Within r²SCAN+rVV10 with HSE06 band edges, a hexagonal boron nitride (0001)/monoclinic yttrium disilicate (110) junction is found to have a hole barrier from BN into Y2Si2O7 of 0.29 eV and an electron barrier from Y2Si2O7 into BN of -0.81 eV. Within r²SCAN+rVV10 with HSE06 band edges, F-43m BeS(110) on F-43m BAs(110) is found to have a hole barrier from BeS into BAs of -2.59 eV. a tetragonal magnesium fluoride (100)/tetragonal lanthanum oxybromide (001) junction was studied in r²SCAN+rVV10 with HSE06 band edges, where its hole barrier from MgF2 into LaOBr equals -3.47 eV and its electron barrier from LaOBr into MgF2 equals 1.13 eV. Within r²SCAN+rVV10 with HSE06 band edges, an orthorhombic ScAlN2 (010) [wurtzite (10-10)]/hafnium oxide (001) [Pbca] junction is found to have a hole barrier from ScAlN2 into HfO2 of 2.62 eV and an electron barrier from HfO2 into ScAlN2 of 0.82 eV. Within HSE06 hybrid DFT, a tetragonal zinc germanium arsenide (110)/tetragonal copper indium diselenide (110) junction (remark: not checked against measurements) is found to have a hole barrier from ZnGeAs2 into CuInSe2 of 0.29 eV and an electron barrier from CuInSe2 into ZnGeAs2 of 0.60 eV. Within r²SCAN+rVV10 with HSE06 band edges, a trigonal silicon nitride (10-10)/cubic cesium hydride (110) junction is found to have a hole barrier from Si3N4 into CsH of -1.51 eV and an electron barrier from CsH into Si3N4 of 1.41 eV. Within r²SCAN+rVV10 with HSE06 band edges, a chalcopyrite silver indium telluride (110)/tetragonal HgCdTe2 (100) [zincblende (110)] junction, coincidence cell 2 (remark: not checked against measurements) is found to have a hole barrier from AgInTe2 into HgCdTe2 of 0.02 eV and an electron barrier from HgCdTe2 into AgInTe2 of 0.38 eV. Within r²SCAN+rVV10 with HSE06 band edges, a tetragonal cadmium silicon arsenide (110)/tetragonal silver gallium sulfide (110) junction, coincidence cell 2 (remark: this method missed its lab check) is found to have a hole barrier from CdSiAs2 into AgGaS2 of 1.13 eV and an electron barrier from AgGaS2 into CdSiAs2 of 0.31 eV. Within r²SCAN+rVV10 with HSE06 band edges, an orthorhombic strontium carbonate (001)/hexagonal InGaO3 (0001) junction is found to have a hole barrier from SrCO3 into InGaO3 of 0.38 eV and an electron barrier from InGaO3 into SrCO3 of 3.48 eV. a chalcopyrite silver gallium telluride (110)/tetragonal CdZnTe2 (112) [zincblende (110)] junction, coincidence cell 2 was studied in r²SCAN+rVV10 with HSE06 band edges (remark: not checked against measurements), where its hole barrier from AgGaTe2 into CdZnTe2 equals 0.20 eV and its electron barrier from CdZnTe2 into AgGaTe2 equals -0.27 eV. a chalcopyrite magnesium germanium phosphide (001)/cubic chromium nitride (100) junction was studied in r²SCAN+rVV10 with HSE06 band edges, where its hole barrier from MgGeP2 into CrN equals 0.31 eV and its electron barrier from CrN into MgGeP2 equals 0.78 eV. Within r²SCAN+rVV10 with HSE06 band edges, a zinc-blende zinc telluride (110)/trigonal hafnium disulfide (0001) junction is found to have a hole barrier from ZnTe into HfS2 of 1.32 eV and an electron barrier from HfS2 into ZnTe of 1.51 eV. Within r²SCAN+rVV10 with HSE06 band edges, a cubic SiGe (110)/tetragonal zinc cyanamide (110) junction is found to have a hole barrier from SiGe into ZnCN2 of 1.94 eV and an electron barrier from ZnCN2 into SiGe of -1.97 eV. a cubic magnesium aluminate (110)/cubic zinc selenide (110) junction was studied in r²SCAN+rVV10 with HSE06 band edges, where its hole barrier from MgAl2O4 into ZnSe equals -2.79 eV and its electron barrier from ZnSe into MgAl2O4 equals 2.14 eV. Within r²SCAN+rVV10 with HSE06 band edges, a tetragonal InGaAs2 (100) [zincblende (110)]/cubic cesium hexachloroplatinate (110) junction is found to have a hole barrier from InGaAs2 into Cs2PtCl6 of 2.42 eV and an electron barrier from Cs2PtCl6 into InGaAs2 of -0.18 eV. Within r²SCAN+rVV10 with HSE06 band edges, a cubic indium arsenide (110)/cubic potassium oxide (110) junction is found to have a hole barrier from InAs into K2O of 1.64 eV and an electron barrier from K2O into InAs of -1.29 eV. Within r²SCAN+rVV10 with HSE06 band edges, P21/c NdS2(100) on Fm-3m CrN(100) (remark: 4f levels left out) is found to have a hole barrier from NdS2 into CrN of -0.74 eV and an electron barrier from CrN into NdS2 of -1.34 eV. Within r²SCAN+rVV10 with HSE06 band edges, a tetragonal tungsten trioxide (001)/tetragonal copper cadmium tin sulfide (001) junction is found to have a hole barrier from WO3 into Cu2CdSnS4 of -2.28 eV and an electron barrier from Cu2CdSnS4 into WO3 of -1.68 eV. Within r²SCAN+rVV10 with HSE06 band edges, Pnma Ca2Sn(100) on P42/mnm SnO2(100) is found to have a hole barrier from Ca2Sn into SnO2 of 3.85 eV and an electron barrier from SnO2 into Ca2Sn of 1.38 eV. a rhombohedral Sb2TeSe2 (0001)/cubic hafnium oxide (111) junction was studied in r²SCAN+rVV10 with HSE06 band edges, where its hole barrier from Sb2TeSe2 into HfO2 equals 2.88 eV and its electron barrier from HfO2 into Sb2TeSe2 equals -2.05 eV. Within r²SCAN+rVV10 with HSE06 band edges, an orthorhombic MgTe2O5 (001)/cubic indium arsenide (110) junction is found to have a hole barrier from MgTe2O5 into InAs of -0.70 eV and an electron barrier from InAs into MgTe2O5 of 2.28 eV. a rhombohedral calcium hexafluoroplatinate (01-12)/tetragonal Ga2AsP (100) [zincblende (110)] junction was studied in r²SCAN+rVV10 with HSE06 band edges, where its hole barrier from CaPtF6 into Ga2AsP equals -3.97 eV and its electron barrier from Ga2AsP into CaPtF6 equals -1.08 eV. a trigonal gallium phosphate (0001)/hexagonal tungsten disulfide (0001) junction was studied in r²SCAN+rVV10 with HSE06 band edges, where its hole barrier from GaPO4 into WS2 equals -2.75 eV and its electron barrier from WS2 into GaPO4 equals 2.46 eV. Within r²SCAN+rVV10 with HSE06 band edges, a cubic indium antimonide (110)/trigonal Sm2O2Se (01-11) junction (remark: 4f levels left out) is found to have a hole barrier from InSb into Sm2O2Se of 1.36 eV and an electron barrier from Sm2O2Se into InSb of -1.52 eV.